First-principles data

At the PET-OMAD-S (machine-learned potential) level, rhombohedral CNZr3 [R3m] shows an elastic stiffness coefficient c44 of 63.67 GPa, a VRH Poisson's ratio of 0.269, a longitudinal wave speed c_L in a polycrystal of 6.284 km/s, a transverse sound velocity v_t of the polycrystalline aggregate of 3.535 km/s and a Debye temperature (elastic) of 477.5 K.